DFT results

## KZnAs [P-6m2]
r²SCAN+rVV10 results
mean Bader basin volume (K): 21.9 Å³
mean Bader basin volume (Zn): 20.2 Å³
mean Bader basin volume (As): 35.4 Å³

## Hf8Rh2O [C2/m]
DFT-r2SCAN results
mean Bader basin volume (Hf): 18.4 Å³
mean Bader basin volume (Rh): 24.1 Å³
mean Bader basin volume (O): 10.9 Å³